First-principles data

r²SCAN+U predicts that MnZnPbF₆ in P3̄1c has a Vzz at the Mn nucleus of 1.70 ×10²¹ V/m², an asymmetry parameter of the electric field gradient at Mn of 0.00, a modulus of the manganese nuclear quadrupole coupling e²Qq/h of 13.6 MHz, a highest pure quadrupole resonance frequency of manganese of 4.08 MHz, a Vzz at the F nucleus of -5.52 ×10²¹ V/m² and an asymmetry parameter of the electric field gradient at F of 0.46.
r²SCAN+U predicts that CoMg₃₀BaO₃₂ in P4/mmm has a Vzz at the Ba nucleus of 1.96 ×10²¹ V/m², an asymmetry parameter of the electric field gradient at Ba of 0.66, a modulus of the barium nuclear quadrupole coupling e²Qq/h of 11.2 MHz, a highest pure quadrupole resonance frequency of barium of 5.98 MHz, a Vzz at the Co nucleus of 12.8 ×10²¹ V/m² and an asymmetry parameter of the electric field gradient at Co of 0.24.
r²SCAN predicts that RuHoSr₂O₆ in P2₁/c has a Vzz at the Sr nucleus of -4.26 ×10²¹ V/m², an asymmetry parameter of the electric field gradient at Sr of 0.50, a modulus of the strontium nuclear quadrupole coupling e²Qq/h of 31.4 MHz, a highest pure quadrupole resonance frequency of strontium of 5.13 MHz, a Vzz at the Ru nucleus of 0.48 ×10²¹ V/m² and an asymmetry parameter of the electric field gradient at Ru of 0.93.
r²SCAN+U gives Ba₂CuAs₂O₈ in P1̄ a Vzz at the Ba nucleus of 7.54 ×10²¹ V/m², an asymmetry parameter of the electric field gradient at Ba of 0.93, a modulus of the barium nuclear quadrupole coupling e²Qq/h of 43.0 MHz, a highest pure quadrupole resonance frequency of barium of 24.4 MHz, a Vzz at the Cu nucleus of -8.04 ×10²¹ V/m² and an asymmetry parameter of the electric field gradient at Cu of 0.02.